Simulation summary

- BaFe2PAs [I4mm], -1.5% uniaxial strain along [100]: PBEsol+DMFT largest local d moment surviving at long times in the paramagnet 0.309 μB, largest instantaneous d-electron local moment 1.761 μB, m*/m_band 1.465
- FeRh2In [R-3m], -1% biaxial strain in the (0001) plane: PBEsol+DMFT (remark: not the ground state) largest local d moment surviving at long times in the paramagnet 3.041 μB, largest instantaneous d-electron local moment 3.155 μB
- MnCo3B2 [Fmm2]: PBEsol+DMFT largest local d moment surviving at long times in the paramagnet 2.273 μB, largest instantaneous d-electron local moment 2.812 μB
- Nb3CrRu4 [Im-3m]: PBEsol+DMFT largest local d moment surviving at long times in the paramagnet 3.599 μB, largest instantaneous d-electron local moment 3.823 μB
- Fe4Ag5 [I4/mmm]: PBEsol+DMFT largest local d moment surviving at long times in the paramagnet 2.478 μB, largest instantaneous d-electron local moment 2.714 μB
- La2Ni3P4 [P-4m2]: PBEsol+DMFT largest local d moment surviving at long times in the paramagnet 0.051 μB, largest instantaneous d-electron local moment 0.991 μB, m*/m_band 1.166
- marcasite-type FeSe2: PBEsol+DMFT largest local d moment surviving at long times in the paramagnet 0.066 μB, largest instantaneous d-electron local moment 1.505 μB
- hexagonal MnCoGe [P63/mmc], +1.5% uniaxial strain along [11-20]: PBEsol+DMFT largest local d moment surviving at long times in the paramagnet 3.151 μB, largest instantaneous d-electron local moment 3.390 μB
- Fe5Ni [P4/mmm], +3% uniaxial strain parallel to [001]: PBEsol+DMFT (remark: not the ground state) largest local d moment surviving at long times in the paramagnet 1.971 μB, largest instantaneous d-electron local moment 2.475 μB
- wolframite NiWO4, (001) biaxial strain, ε = -2%: PBEsol+DMFT (remark: not the ground state) largest local d moment surviving at long times in the paramagnet 1.835 μB, largest instantaneous d-electron local moment 1.885 μB
- TiAu5 [Cmmm]: PBEsol+DMFT largest local d moment surviving at long times in the paramagnet 0.659 μB, largest instantaneous d-electron local moment 1.734 μB, m*/m_band 1.438
- TiWB [Cmcm]: PBEsol+DMFT largest local d moment surviving at long times in the paramagnet 0.035 μB, largest instantaneous d-electron local moment 1.559 μB, m*/m_band 1.055
- V2CGe [P6_3/mmc]: PBEsol+DMFT largest local d moment surviving at long times in the paramagnet 0.142 μB, largest instantaneous d-electron local moment 1.789 μB, m*/m_band 1.196
- MAX-phase Ti2GaN: PBEsol+DMFT largest local d moment surviving at long times in the paramagnet 0.072 μB, largest instantaneous d-electron local moment 1.549 μB, m*/m_band 1.171
- MnAu2Ga [Fm-3m], +2.4% uniaxial strain parallel to [110]: PBEsol+DMFT largest local d moment surviving at long times in the paramagnet 3.793 μB, largest instantaneous d-electron local moment 3.888 μB
- LaRu2SiAs [I4mm]: PBEsol+DMFT largest local d moment surviving at long times in the paramagnet 0.000 μB, largest instantaneous d-electron local moment 1.448 μB, m*/m_band 1.076
- SrRh2Ge2 [I4/mmm]: PBEsol+DMFT largest local d moment surviving at long times in the paramagnet 0.000 μB, largest instantaneous d-electron local moment 1.164 μB, m*/m_band 1.050
- Ir10NiAg [I4/mmm]: PBEsol+DMFT largest local d moment surviving at long times in the paramagnet 0.190 μB, largest instantaneous d-electron local moment 1.040 μB, m*/m_band 1.090
- Pd2P [Fm-3m], on the lattice of Cu2P: PBEsol+DMFT largest local d moment surviving at long times in the paramagnet 0.018 μB, largest instantaneous d-electron local moment 0.803 μB, m*/m_band 1.031
- Mn2CoIn [F-43m]: PBEsol+DMFT (remark: not the ground state) largest local d moment surviving at long times in the paramagnet 3.591 μB, largest instantaneous d-electron local moment 3.740 μB
- Mg3RhGa2 [Immm]: PBEsol+DMFT largest local d moment surviving at long times in the paramagnet 0.066 μB, largest instantaneous d-electron local moment 1.048 μB, m*/m_band 1.040
- CaPd2AsP3 [Imm2]: PBEsol+DMFT largest local d moment surviving at long times in the paramagnet 0.009 μB, largest instantaneous d-electron local moment 0.710 μB, m*/m_band 1.015
- Mo2Si3C5 [R3m], -1% biaxial strain in the (0001) plane: PBEsol+DMFT largest local d moment surviving at long times in the paramagnet 0.220 μB, largest instantaneous d-electron local moment 1.739 μB, m*/m_band 1.146
- MoIr2Si2 [P-3m1]: PBEsol+DMFT largest local d moment surviving at long times in the paramagnet 0.559 μB, largest instantaneous d-electron local moment 1.842 μB, m*/m_band 1.298